DFT results

[HSE06 on r²SCAN geometries] reduced-density amorphous InGaZnO₄ (ρ = 4.75 g cm⁻³), H atom (of a hydroxyl; nearest O at 0.970 and 2.62 Å; its O has In at 2.18 Å (which has 5 O), In at 2.20 Å (6 O)) at interstitial H (charge +1; as a hydroxyl; nearest metals In at 2.6 Å, In at 2.6 Å, Ga at 2.8 Å, Zn at 3.4 Å and In at 3.5 Å) (remark: such values missed their lab check, which had only other elements; a learned potential made the glass): quadrupolar coupling C_Q(²H) = 0.294 MHz, EFG asymmetry parameter η = 0.03